Simulation summary

Crystal & Symmetry & System & Theory & Remark & Defect formation energy [eV] \\
\hline
germanium monosulfide & Amm2, No. 38 & neutral Ge on the S site (4-fold site), supercell of 24 atoms, under germanium-rich conditions & PET-OMAD-S (machine-learned potential) & doubtful: it includes the strain energy of another functional's geometry & 1.46 \\
ordered CsCaP0.5As0.5 & P4mm, No. 99 & neutral vacancy on the Cs sublattice (next to 2 As, 4 Ca, 4 Cs and 4 P), supercell size: 48 atoms, reference: pure elements & r²SCAN & - & 2.01 \\
ordered GaP0.375As0.25Sb0.375 & P3m1, No. 156 & neutral Sb on the P site (site 3 of 3), supercell size: 48 atoms, reference: pure elements & GAM & doubtful: it includes the strain energy of another functional's geometry & 0.70 \\
Al1 Ga1 N3 Sc1 & Cmc21, No. 36 & neutral Sc interstitial, supercell size: 24 atoms, reference: pure elements & mBEEF & doubtful: it includes the strain energy of another functional's geometry & 4.72 \\
RbIO2F2 & Pca21 & neutral O vacancy (2-fold site), 24-atom cell, from the pure elements & r²SCAN & - & 1.55 \\
Ac1 O3 Sc1 & R-3c, No. 167 & neutral vacancy on the O sublattice, supercell size: 40 atoms, reference: pure elements & HSE & doubtful: it includes the strain energy of another functional's geometry & 6.46 \\
Ag1 Sc1 Se4 Zr1 & Imma, No. 74 & neutral vacancy on the Zr sublattice, supercell size: 28 atoms, reference: pure elements & vdW-DF-cx & doubtful: it includes the strain energy of another functional's geometry & 6.67 \\
ordered In0.375Ga0.625P0.625As0.375 & Pmm2, No. 25 & neutral vacancy on the As sublattice (next to 2 Ga and 2 In), supercell size: 32 atoms, reference: pure elements & r²SCAN+D3(BJ) & - & 2.55 \\
Ge3 Ir1 Sr1 & I4mm, No. 107 & neutral vacancy on the Sr sublattice, supercell size: 25 atoms, reference: pure elements & r²SCAN & - & 4.01 \\
Al1 B1 N2 & P3m1, No. 156 & neutral vacancy on the B sublattice, supercell size: 36 atoms, reference: pure elements & PBEsol+D3(BJ) & doubtful: it includes the strain energy of another functional's geometry & 6.83 \\
Bi2 N1 Ti6 & P-3m1, No. 164 & neutral Bi interstitial, supercell size: 27 atoms, reference: pure elements & GGA-PBEsol & - & 4.72 \\
Hf2Zr2TaS10 & P-3m1 & neutral S vacancy (site 1 of 5), 45-atom cell, from the pure elements & optB88-vdW & doubtful: it includes the strain energy of another functional's geometry & 3.83 \\
ordered Ge1.5Si1.5N4 & P-6, No. 174 & neutral Si interstitial, supercell size: 28 atoms, reference: pure elements & GGA-PBEsol & - & 2.43 \\
Ca1 O4 Rh3 & Pm-3n, No. 223 & neutral Ca on the Rh site, supercell size: 32 atoms, reference: pure elements & r²SCAN & - & -2.77 \\
V2IrCoSi2 & Pm & neutral V vacancy (site 4 of 8), 48-atom cell, from the pure elements & r²SCAN+rVV10 & - & 3.12 \\
Ag1 As1 Cs2 & Cmcm, No. 63 & neutral vacancy on the Cs sublattice, supercell size: 32 atoms, reference: pure elements & r²SCAN & - & 1.36 \\
ordered Hf0.6Zr0.4S0.2Se1.8 & P3m1, No. 156 & neutral vacancy on the Se sublattice (site 8 of 9), supercell size: 45 atoms, reference: pure elements & rVV10 & doubtful & 3.36 \\
As1 Ca1 Mn2 N1 & Cmcm, No. 63 & neutral vacancy on the N sublattice, supercell size: 30 atoms, reference: pure elements & SevenNet-0+D3(BJ) (machine-learned potential) & - & 1.83 \\
In5Ga2P6As & R3m & neutral P interstitial, 42-atom cell, from the pure elements & HSE & doubtful: it includes the strain energy of another functional's geometry & 2.96 \\
Ag1 Pd3 Zn1 & C2/m, No. 12 & neutral C interstitial, supercell size: 30 atoms, reference: pure elements & SevenNet-l3i5 (machine-learned potential) & - & 1.74 \\
InPO4 & I41/amd & neutral P vacancy, 36-atom cell, from the pure elements & r²SCAN+D3(BJ)-ATM & doubtful: it includes the strain energy of another functional's geometry & 13.02 \\
Mg2Pt5Sb & Pbam & neutral Sb vacancy, 32-atom cell, from the pure elements & GGA-PBEsol & - & 1.89 \\
P2 Rh5 Sn1 Y1 & P4/mmm, No. 123 & neutral N interstitial, supercell size: 36 atoms, reference: pure elements & GGA-PBEsol & - & 0.61 \\
Al6 Ga2 Ru1 & P31m, No. 157 & neutral vacancy on the Al sublattice (13-fold site), supercell size: 27 atoms, reference: pure elements & GGA-PBEsol & - & 0.81 \\
Cr1 N6 Ti4 V1 & C2/m, No. 12 & neutral vacancy on the N sublattice (next to 1 Cr, 3 Ti and 2 V), supercell size: 24 atoms, reference: pure elements & GGA-PBEsol & - & 1.85 \\
ordered W0.5Mo0.5Se0.5Te1.5 & - & neutral Mo on the W site in a sheet, supercell size: 36 atoms, reference: pure elements & HSE & doubtful: it includes the strain energy of another functional's geometry & -0.55 \\
S1 Sb1 Ti2 & R3m, No. 160 & neutral O interstitial, supercell size: 52 atoms, reference: pure elements & OFR2 & doubtful: it includes the strain energy of another functional's geometry & -2.07 \\
Al1 Co2 Hf2 Pt2 Zn1 & P-4m2, No. 115 & neutral vacancy on the Co sublattice, supercell size: 32 atoms, reference: pure elements & r²SCAN & - & 0.28 \\
Ga5 Hf1 Mg2 & P-1, No. 2 & neutral Ga interstitial, supercell size: 32 atoms, reference: pure elements & r²SCAN & doubtful & 1.23 \\
ordered AlP0.8Sb0.2 & Cm, No. 8 & neutral P interstitial, supercell size: 30 atoms, reference: pure elements & GGA-PBEsol & doubtful: it relaxed to a cell whose proportions differ from the given one's by over 8% & 2.22 \\
Cr1 Mg1 S4 Sc1 & Imma, No. 74 & neutral Cr on the Mg site, supercell size: 28 atoms, reference: pure elements & PET-OMat-S (machine-learned potential) & - & 2.28 \\
Ag12 In1 Sn3 & P4/mmm, No. 123 & neutral vacancy on the Sn sublattice (site 2 of 2), supercell size: 32 atoms, reference: pure elements & PET-OMat-S (machine-learned potential) & - & 0.62 \\